formula	symmetry	case	method	remark	result
MgY3Ni8	Cm	-	HSE	-	density of states N(E) averaged over approximately E$_{F}$ ± 0.4 eV 0.460 states/eV per atom
SnZnTe$_{2}$	P6$_{3}$mc	sheet, 3-layer-thick film	r2SCAN+D3(BJ)	-	mean nearest-neighbour distance 2.703 angstrom; separation of the outermost nuclei along the surface normal 22.04 angstrom; mean interlayer d-spacing 8.492 angstrom
Ca$_{2}$Mn$_{3}$FeC$_{4}$	C2	-	r²SCAN	doubtful	net spin moment 0.2 Bohr magnetons per atom
Nb$_{4}$VGa$_{3}$	I4/mcm	-	r²SCAN	-	mean atomic volume 16 Å³ per atom
InAlBP$_{3}$	P3m1	-	GW (G₀W₀@r2SCAN)	-	theoretical direct gap E$_{g}$,dir 0.951 eV
Ga6P5Sb	P3m1	Si substituting for Ga (site 3 of 6), 1 in 18	r²SCAN	-	lattice parameter a 3.929 angstrom; c-axis length 19.29 angstrom; mean dopant-site bond length (CN = 4) 2.300 angstrom; volumetric strain based on volume per atom -0.332 %
LaTaO4	Cmc21	Rh substituting for Ta, 1 in 4	GGA-PBEsol	-	lattice parameter a 3.906 angstrom; unit-cell parameter b 14.54 angstrom; c-axis length 5.554 angstrom; mean dopant-site bond length (CN = 6) 1.957 angstrom; volumetric strain based on volume per atom -2.661 %
CrBr$_{2}$	P4$_{2}$/mnm	(001) face, d$_{slab}$ = 3.7 Å	PBEsol+U	-	VBM depth below vacuum 6.2 eV